crystal & space group & system & method & WF [eV] & measured \\
\hline
Pt3Ge & I4/mcm & (001) surface, ending in PtGe over 2 Pt & r²SCAN & 4.87 & - \\
tetragonal FeCaPN & P4/nmm & (001) facet, outermost layer CaN, subsurface P & r²SCAN & 2.10 & - \\
D024 TiPd3 & P63/mmc & (10-11) surface, ending in TiPd over TiPd3 & r²SCAN & 4.62 & - \\
monoclinic Sn$_2$La$_5$O$_{12}$ & C2/m & (11-2) facet, outermost layer O, subsurface O & r²SCAN & 5.60 & - \\
tetragonal CeCoIn₅(100) slab & P4/mmm & terminated by 3 In, with CeCoIn₂ beneath & r²SCAN & 4.32 & - \\
orthorhombic Sc$_5$As$_4$Se & Immm & (011) facet, outermost layer half a plane of Se, subsurface Sc & r²SCAN & 3.80 & - \\
HoCo3Cu2 & P6/mmm & (10-11) surface, ending in half a plane of Co over half a plane of Cu and HoCo2 & r²SCAN & 4.09 & - \\
orthorhombic Bi$_5$Y$_4$Ca & Immm & (010) facet, outermost layer Bi5Y4Ca, subsurface Bi5Y4Ca & r²SCAN+rVV10 & 4.56 & - \\
CaSi2 & I41/amd & (001) surface, ending in half a plane of Si over Si & r²SCAN & 5.39 & - \\
beta-diplatinum silicide & - & (10-10) facet, outermost layer Pt, subsurface Si & r²SCAN & 5.12 & Pt2Si (I4/mmm): work function = 5.6 eV (approximate mid-value of reported values) \\
tetragonal MnMoV$_6$ & P4/mmm & (001) facet, outermost layer VMn, subsurface 2 V & r²SCAN & 3.51 & - \\
Y2NiCu & Amm2 & (011) surface, ending in Y over Cu & r²SCAN & 2.60 & - \\
cubic HgHo & Pm-3m & (111) facet, outermost layer half a plane of Hg, subsurface Ho & r²SCAN & 3.48 & - \\
ScPd2Ga & Fm-3m & (100) surface, ending in ScGa over 2 Pd & r²SCAN & 3.44 & - \\
tetragonal Cu$_6$BaAs$_2$ & P4/mmm & (001) facet, outermost layer half a plane of Ba, subsurface As & r²SCAN & 1.35 & - \\
Y4MgZn3 & Pmmm & (011) surface, ending in Mg (out of YMg) over YZn & r²SCAN & 3.47 & - \\
tetragonal Ir$_4$Fe & I4/m & (101) facet, outermost layer Fe, subsurface Ir & r²SCAN & 4.42 & - \\
Zr2NbPd & P4/mmm & (101) surface, ending in Nb over Zr & r²SCAN & 3.56 & - \\
tetragonal AgLaSb$_2$ & P4/nmm & (001) facet, outermost layer 2 Sb, subsurface La & r²SCAN+rVV10 & 5.42 & - \\
monoclinic Ni$_2$Co$_3$Fe$_2$ & C2/m & (001) facet, outermost layer Co, subsurface Ni & r²SCAN & 4.25 & - \\
cubic Rh$_7$Mg$_4$P$_6$ & Im-3m & (100) facet, outermost layer P, subsurface Mg$_4$Rh$_2$ & r²SCAN & 4.01 & - \\
YbTl & Pm-3m & (111) surface, ending in Tl over Yb & r²SCAN & 3.98 & - \\
1T-vanadium(IV) sulfide & P-3m1 & (0001) facet, outermost layer S, subsurface V & r²SCAN+rVV10 & 5.76 & - \\
rhombohedral Fe$_3$VHf$_2$ & R-3m & (10-11) facet, outermost layer Hf, subsurface Fe & r²SCAN & 3.76 & - \\